Calculated properties

crystal & functional & remark & activation energy for migration of the W interstitial or interstitialcy along [1-50] [eV] \\
\hline
W diffusion along the Σ13 (510)[001] symmetric tilt grain boundary in bcc Mo & RPBE & the same calculation in r2SCAN missed its lab check; may depend on the cell's width & 3.67 \\